compound	symmetry	functional	unscreened Drude plasma energy [eV]	minimum unscreened plasma energy over polarizations [eV]	energy of the lowest-lying plasmon [eV]	−ε′/ε″ (633 nm)	percentage of solar radiation absorbed by an opaque slab [%]	T<sub>lum</sub> (film thickness 10 nm) [%]
triclinic NbZr<sub>3</sub>Sc	No. 2	r2SCAN meta-GGA	2.46	2.19	16.21	0.14	37	20
Sc4NiPd2Ag	R-3m	r2SCAN meta-GGA	5.34	5.15	11.03	0.43	39	53